DFT results

At the hybrid DFT (HSE06) level, tetragonal Cu<sub>2</sub>DyLuO<sub>2</sub>Se<sub>2</sub> (P4mm, no. 99) (remark: 4f levels left out) shows a calculated band gap of 2.28 eV.